{"formula": "Sr3ZrFeRuO9", "sg": "P3m1", "xc": "MACE-MPA-0 (machine-learned potential)", "remark": "without LO-TO splitting", "highest zone-center phonon [cm⁻¹]": 764}
{"formula": "AgAlTiS4", "sg": "C2", "xc": "PET-OMAD-S (machine-learned potential)", "lowest optical phonon at the zone centre (negative if imaginary) [cm⁻¹]": 31.84}
{"formula": "sodium lithium rhodium sulfide NaLi2Rh3S6", "sg": "R-3", "case": "-0.8% uniaxial strain parallel to [0001]", "xc": "WC", "theoretical band gap [eV]": 0.85}
{"formula": "orthorhombic perovskite BaTiO3", "experimental value": "BaTiO3 (tetragonal, P4mm): smallest direct gap = 3.13 eV (single crystal, 298 K, from k^2 extrapolation, optical absorption edge)", "xc": "DD-r2SCANH", "theoretical smallest direct gap [eV]": 4.327}
{"formula": "Li2BeSiTe4", "sg": "P1", "case": "(001)-plane biaxial strain: +4.5%", "xc": "r2SCAN meta-GGA", "remark": "doubtful", "hole mass (harmonic mean over directions) [m_e]": 0.709}
{"formula": "Ga3PAs2", "sg": "C2/m", "case": "50% unlike-species pairs, C2/m ordering", "xc": "r2SCAN meta-GGA", "theoretical band gap [eV]": 0.00}
{"formula": "AgSbSe2", "sg": "P4mm", "experimental value": "AgSbSe2 (Fm-3m): formation enthalpy = -91 kJ/mol (298 K, EMF)", "xc": "rev-vdW-DF2", "formation energy [eV per atom]": -0.16}
{"formula": "AgTe2O5", "sg": "C2/c", "xc": "r2SCAN+D3(BJ)", "density of states within about 0.4 eV of the Fermi level [states/eV per atom]": 0.244}